compound; symmetry; method; room-temperature resistivity [micro-ohm cm]
WTiSi; Pmmn; r2SCAN meta-GGA; 54.8